{"compound": "SrCu2", "space_group": "P6/mmm", "method": "GGA-PBE", "ΔEf [eV/atom]": -0.08}
{"compound": "B2SeS", "space_group": "R-3m", "method": "r2SCAN+D4", "ΔEf [eV/atom]": -0.33}
{"compound": "YInF6", "space_group": "Amm2", "method": "r2SCAN+rVV10", "ΔEf [eV/atom]": -3.64}
{"compound": "W₂ZnO₂S₅", "space_group": "C2", "method": "r2SCAN+D4", "ΔEf [eV/atom]": -0.87}